First-principles data

DFT (PBEsol) run on D019 yttrium trialuminide, point defect Zn_Al, 1 in 18 finished: substitution energy = 0.18 eV
DFT (PBEsol) run on Ta3TiC4 (Pm-3m, no. 221), point defect B_C (next to 6 Ta), 1 in 16 finished: substitution energy = 0.24 eV
PET-OMat-S (machine-learned potential) run on ordered Sn1.5GeSi0.5N4 (Pm, no. 6), point defect Bi_Sn (site 3 of 3), 1 in 9 finished: substitution energy = 2.61 eV
DFT (PBEsol) run on K2BiNbO6 (Fm-3m, no. 225), point defect Zr_Bi, 1 in 4 finished: substitution energy = -6.74 eV
rVV10 run on NbWS4 (P-6m2, no. 187), point defect Ta_Nb, 1 in 4 finished: substitution energy = 0.02 eV
r2SCAN meta-GGA run on TaSi4C5 (P3m1, no. 156), point defect N_C (site 3 of 5), 1 in 20 finished: substitution energy = -1.63 eV
r2SCAN meta-GGA run on SnGe2 (P3m1, no. 156), point defect Sb_Sn (site 2 of 2), 1 in 8 (remark: doubtful: it includes the strain energy of another functional's geometry) finished: substitution energy = 0.58 eV
r2SCAN+rVV10 run on WMoS4 (P-6m2), Re substituting for Mo, 1 in 4 (remark: doubtful: it includes the strain energy of another functional's geometry) finished: substitution energy = 2.04 eV
SevenNet-l3i5 (machine-learned potential) run on rock salt titanium(III) nitride (Fm-3m, no. 225), point defect Se_N, 1 in 16 finished: substitution energy = 4.32 eV
DFT (PBEsol) run on GeSi2N4 (Pm, no. 6), point defect In_Si (site 1 of 4), 1 in 8 (remark: doubtful) finished: substitution energy = 6.13 eV
DFT (PBEsol) run on ordered SnS1.5Se0.5 (Imm2, no. 44), point defect Sb_S (site 2 of 3), 1 in 12 finished: substitution energy = 1.59 eV
DFT (PBE) run on ordered Mg0.25Cd0.25Zn0.5S (R3m, no. 160), point defect Al_Zn (site 1 of 2), 1 in 8 (remark: doubtful: it includes the strain energy of another functional's geometry) finished: substitution energy = 0.58 eV
MACE-MPA-0 (machine-learned potential) run on YBi2O4Br (P4/mmm, no. 123), point defect Se_Br, 1 in 4 finished: substitution energy = 1.85 eV
DFT (PBEsol) run on tetragonal Sr2ZnMoO6, vanadium at the Mo position, 1 in 4 finished: substitution energy = 0.94 eV
MACE-MPA-0 (machine-learned potential) run on Ge2As2Te5 (P-3m1, no. 164), point defect Al_Ge, 1 in 8 (remark: doubtful: it includes the strain energy of another functional's geometry) finished: substitution energy = -0.37 eV
SevenNet-0 (machine-learned potential) run on SnBiSbTe4 (R3m, no. 160), point defect Zr_Bi, 1 in 4 (remark: doubtful: it includes the strain energy of another functional's geometry) finished: substitution energy = -1.24 eV
DFT-LDA run on Ge6STe5 (P1), Ga substituting for Ge (site 4 of 6), 1 in 12 finished: substitution energy = -0.17 eV
PBE+D3(BJ) run on ordered In0.5Ga0.5S0.25Se0.75 (P3m1, no. 156), point defect Ge_Ga (next to 1 In and 3 Se), under +1% of biaxial strain in the (0001) plane (on the ordered crystal's own axes), 1 in 8 finished: substitution energy = 1.31 eV
DFT (PBE) run on Ru2CoNiAl4 (R-3m, no. 166), point defect Mo_Ru, 1 in 8 (remark: doubtful: it includes the strain energy of another functional's geometry) finished: substitution energy = 2.23 eV
DFT-LDA run on ordered W0.5Mo0.5Ge0.5Si1.5 (P4mm, no. 99), point defect Re_Mo, 1 in 4 finished: substitution energy = 0.64 eV
DFT (PBEsol) run on PdSeS (P21/c, no. 14), point defect I_Se, 1 in 8 finished: substitution energy = 0.77 eV
r2SCAN+rVV10 run on CaF2 (Fm-3m), O substituting for F, 1 in 32 finished: substitution energy = 4.95 eV
DFT (PBE) run on ordered Cd0.5Hg0.5S (P3m1, no. 156), point defect As_S (next to 1 Cd and 3 Hg), 1 in 18 finished: substitution energy = 1.50 eV
DFT-LDA run on ordered Zr0.5Ti0.5Si2 (Amm2, no. 38), point defect Ni_Si (site 4 of 4), 1 in 20 (remark: doubtful: it includes the strain energy of another functional's geometry) finished: substitution energy = 0.03 eV
DFT (PBE) run on C15 LaNi2 (Fd-3m), Zn substituting for Ni, 1 in 16 (remark: doubtful) finished: substitution energy = 0.28 eV
SevenNet-0 (machine-learned potential) run on WC-type niobium(III) nitride (P-6m2, no. 187), point defect Ti_Nb, 1 in 18 finished: substitution energy = -1.19 eV
MACE-MPA-0 (machine-learned potential) run on VNbC2 (P-6m2, no. 187), point defect B_C, 1 in 18 finished: substitution energy = -0.03 eV
SevenNet-l3i5 (machine-learned potential) run on Y2Sc2InN5 (R3m, no. 160), point defect Sn_In, 1 in 4 finished: substitution energy = 0.11 eV
SevenNet-l3i5 (machine-learned potential) run on diamond cubic elemental silicon (Fd-3m, no. 227), point defect P_Si, 1 in 32 finished: substitution energy = 0.30 eV
PET-OMat-S (machine-learned potential) run on GaAlNP (R3m, no. 160), point defect Si_Al, 1 in 7 finished: substitution energy = 1.87 eV
DFT (PBE) run on Be2SiGeAs4 (I-4), Sb substituting for Si, 1 in 5 finished: substitution energy = 1.53 eV
DFT (PBE) run on germanium-I, point defect P_Ge, 1 in 32 (remark: doubtful: it includes the strain energy of another functional's geometry) finished: substitution energy = 0.46 eV